Compound, Case, Theory, Remark, Result
Mn2Au(001) on a WO3(001) substrate, -, r²SCAN+rVV10, this method failed a lab check: work of separation, ideal work of separation 1.84 J/m2
Si/Si0.75Ge0.25(001) heterostructure with Sn replacing an interfacial Ge or Si atom, 1.66×10¹⁴ per cm², r2SCAN meta-GGA, the alloy is an ordered stand-in, "energy for Si-site substitution in the second atomic layer of Si with respect to the main interfacial site 0.00 eV; ΔE vs. main interface site (Si site, Si interior) 0.02 eV"